Calculated properties

formula; symmetry; case; method; result
CsTiSe2; #15; (100) in-plane biaxial strain of -2%; LAK; highest spin magnetic moment among all atomic sites 0.884 μB
EuCuSF; #129; uniaxially strained by +1% along [001]; PBEsol+SOC; "highest spin magnetic moment among all atomic sites 6.580 μB; magnitude of the largest atomic orbital magnetic moment 0.112 μB"
double perovskite barium erbium niobate; -; -; r2SCAN+SOC; "highest spin magnetic moment among all atomic sites 2.840 μB; magnitude of the largest atomic orbital magnetic moment 2.751 μB"
MnSn2O2Cl2; #12; spiral magnetic structure, 120° turn angle; rev-vdW-DF2; "highest spin magnetic moment among all atomic sites 4.355 μB; energy relative to the ferromagnetically initialized state -22.07 meV per Mn atom"